Calculated properties

Calculations on the etch step (*O)2SiF2 + HF(g) → (*O)SiF3 + *OH (HF breaking the Si-O back bond, with a neighbouring group of the surface as the proton's relay) on amorphous SiO2 surface with 4.1 OH nm⁻² (one Si at the site coordinated before the step to F at 1.58 and 1.58 Å and O at 1.59 and 1.61 Å, 1.45 nm² simulation cell) with ωB97M-V//r²SCAN+rVV10 with a CCSD(T) cluster correction (remark: r2SCAN+rVV10 missed its lab check on barriers; one patch of a glass that a learned potential made; one site of one small amorphous model; the surface is metastable, as it has a lower form) yield a reverse barrier of 2.43 eV.